Simulation summary

Mg3Al2S6 in R3, at the lattice parameters of Mg3Al2Se6; DFT-r2SCAN; bulk modulus: 28 GPa
Hf2OsAl3 in P63/mmc; MACE-MPA-0 (machine-learned potential); bulk modulus: 169 GPa
ZnTaNi2 in P4/mmm; DFT-HSE06; bulk modulus: 180 GPa
CuZn2AlTe4 in Ama2; SevenNet-0 (machine-learned potential); bulk modulus: 47 GPa
double perovskite Ba2CdWO6; DFT-r2SCAN; bulk modulus: 135 GPa
SrLi2Cu in Cmcm; PET-OMat-S (machine-learned potential); bulk modulus: 22 GPa
YPd in Cmcm, on the lattice of YCu; MACE-MPA-0 (machine-learned potential); bulk modulus: 94 GPa
TiPdAl in P63/mmc; EAM (force field); bulk modulus: 93 GPa